With ωB97M-V//r2SCAN+rVV10, we obtain for the etch reaction SnF4(s) + 2 CH3OH(g) → SnF2(OCH3)2(g) + 2 HF(g) of SnF4 (bulk) (space group I4/mmm) (remark: only r2SCAN+rVV10 has a lab check's verdict) an overall reaction energy per atom removed of 2.43 eV.
Calculations on the reaction Hf* + 4 F* + 2 Hdmae(g) → Hf vacancy + HfF2(dmae)2(g) + 2 HF(g) (dmae = 2-dimethylaminoethoxide) at a top Hf atom (originally bonded to 6 F) on HfF4(100) (cell area 1.52 nm²) with rev-vdW-DF2//r2SCAN+rVV10 (remark: r2SCAN+rVV10 missed its lab check on which materials etch) yield an overall reaction energy per atom removed of 2.48 eV.
With rev-vdW-DF2//r2SCAN+rVV10, we obtain for the reaction Fe* + 3 F* + Al(CH3)3(g) → Fe vacancy + FeF2(CH3)(g) + AlF(CH3)2(g) at a top Fe atom (originally bonded to 5 F) on FeF3(01-12) surface at its five-coordinated site (cell area 1.33 nm²) (remark: r2SCAN+rVV10 missed its lab check on which materials etch) an overall reaction energy per atom removed of 2.57 eV.
With rev-vdW-DF2//r2SCAN+rVV10, we obtain for the reaction Cu* + 2 Cl* + CNCH3(g) → Cu vacancy + CuCl2(CNCH3)(g) at a top Cu atom (originally bonded to 4 Cl) on CuCl2(001) (1.67 nm² cell) (remark: not checked against measurements; a lower magnetic state may exist; its electronic state is in doubt) an overall reaction energy per atom removed of 1.57 eV.
Calculations on the reaction Li* + F* + iPrOH(g) → Li vacancy + Li(OiPr)(g) + HF(g) at a top Li atom (originally bonded to 5 F) on LiF(100) (cell area 1.18 nm²) with r2SCAN+rVV10 (remark: this method missed its lab check on which materials etch) yield an overall reaction energy per atom removed of 4.89 eV.
Calculations on the etch reaction SrF2(s) + 2 CH3COOH(g) → Sr(CH3COO)2(g) + 2 HF(g) of bulk SrF2 (space group Fm-3m) with RPBE//r2SCAN+rVV10 (remark: only r2SCAN+rVV10 has a lab check's verdict) yield an overall reaction energy per atom removed of 2.84 eV.
With r2SCAN+rVV10, we obtain for the reaction Pd* + 2 Cl* + 2 HBr(g) → Pd vacancy + PdBr2(g) + 2 HCl(g) at a top Pd atom (originally bonded to 4 Cl) on α-PdCl2(110) (1.55 nm² cell) (remark: this method missed its lab check on which materials etch; another spin state is close in energy) an overall reaction energy per atom removed of 4.67 eV.
Calculations on the reaction Hf* + 4 F* + 4 Sn(acac)2(g) → Hf vacancy + Hf(acac)4(g) + 4 SnF(acac)(g) at a top Hf atom (originally bonded to 6 F; already out on the surface, 6.3 Å from its lattice site) on fluorinated monoclinic HfO2(-111), with 18.3 F per nm² (in a rebuilt form of the surface, 1.31 nm² cell) with rev-vdW-DF2//r2SCAN+rVV10 (remark: r2SCAN+rVV10 missed its lab check on which materials etch; the surface has many rebuilt forms, and lower ones may exist; the surface is metastable, as it has a lower form) yield an overall reaction energy per atom removed of 1.32 eV.
Calculations on the etch reaction NiF2(s) + 2 CH3OH(g) → Ni(OCH3)2(g) + 2 HF(g) of NiF2 (bulk) (space group P42/mnm) with ωB97M-V//r2SCAN+rVV10 (remark: only r2SCAN+rVV10 has a lab check's verdict) yield an overall reaction energy per atom removed of 3.99 eV.
Calculations on the reaction Al* + 3 F* + CF3COOH(g) → AlF2(CF3COO)(g) + HF(g) at the added Al atom (originally bonded to 5 F) on α-AlF3(01-12) with a single AlF3 ad-unit (cell area 1.92 nm²) with rev-vdW-DF2//r2SCAN+rVV10 (remark: r2SCAN+rVV10 missed its lab check on which materials etch) yield an overall reaction energy per atom removed of 2.70 eV.
Calculations on the reaction In* + 3 F* + 2 THF(g) → In vacancy + InF3(THF)2(g) at a top In atom (originally bonded to 6 F) on InF3(01-12) (cell area 1.17 nm²) with rev-vdW-DF2//r2SCAN+rVV10 (remark: not checked against measurements) yield an overall reaction energy per atom removed of 2.22 eV.
Calculations on the etch reaction CaF2(s) + PMe3(g) → CaF2(PMe3)(g) of bulk CaF2 (space group Fm-3m) with r2SCAN+rVV10 yield an overall reaction energy per atom removed of 3.74 eV.
With ωB97M-V//r2SCAN+rVV10, we obtain for the reaction Ni* + 2 HCl(g) + CO(g) → Ni vacancy holding 2 H + NiCl2(CO)(g) at a top Ni atom (originally bonded to 5 O) on bare NiO(100) (1.38 nm² cell) (remark: not checked against measurements; another spin state is close in energy) an overall reaction energy per atom removed of 0.44 eV.
Calculations on the etch reaction LaCl3(s) + PEt3(g) → LaCl3(PEt3)(g) of LaCl3 (bulk) (space group P63/m) with ωB97M-V//r2SCAN+rVV10 (remark: only r2SCAN+rVV10 has a lab check's verdict) yield an overall reaction energy per atom removed of 2.44 eV.
With ωB97M-V//r2SCAN+rVV10, we obtain for the reaction Mn* + 2 Cl* + 2 PF3(g) → Mn vacancy + MnCl2(PF3)2(g) at a top Mn atom (originally bonded to 5 Cl) on MnCl2(10-14) (cell area 1.58 nm²) (remark: not checked against measurements) an overall reaction energy per atom removed of 2.55 eV.
With rev-vdW-DF2//r2SCAN+rVV10, we obtain for the etch reaction CuCl(s) + 2 N2H4(g) → CuCl(N2H4)2(g) of bulk CuCl (space group F-43m) (remark: only r2SCAN+rVV10 has a lab check's verdict) an overall reaction energy per atom removed of -0.17 eV.
Calculations on the reaction La* + 3 F* + 2 CF3COOH(g) → La vacancy + LaF(CF3COO)2(g) + 2 HF(g) at a top La atom (originally bonded to 9 F) on LaF3(0001) (1.33 nm² cell) with r2SCAN+rVV10 (remark: this method missed its lab check on which materials etch) yield an overall reaction energy per atom removed of 5.91 eV.
With HSE06-D3(BJ)//r2SCAN+rVV10, we obtain for the reaction Ga* + 3 F* + HBr(g) → Ga vacancy + GaF2Br(g) + HF(g) at a top Ga atom (originally bonded to 6 F) on six-coordinated surface site of GaF3(01-12) (cell area 2.01 nm²) (remark: r2SCAN+rVV10 missed its lab check on which materials etch) an overall reaction energy per atom removed of 3.47 eV.